Computed values

PBEsol ΔSCF on HSE06 geometries run on SiO2 on (001) silicon (model 2), Si atom (bonded to 1 O at 1.66 Å and 3 Si at 2.33 to 2.47 Å; 1.4 Å from the defect's centre; 0.3 Å into the amorphous SiO2 from the interface) at an O vacancy (charge 0; 1.4 Å into the amorphous SiO2 from the interface) in a stack (remark: atoms' shifts narrowly missed their lab check; one small model of the interface; the frozen core made Si's shifts 12% too large in test molecules; includes this model's interface dipole) finished: core-level Si 2p binding-energy shift (relative to the mean line inside the Si without the defect) = 1.10 eV, initial-state part of the Si 2p shift (relative to the mean line inside the Si without the defect) = 0.61 eV, final-state (screening) part of the Si 2p shift (relative to the mean line inside the Si without the defect) = 0.49 eV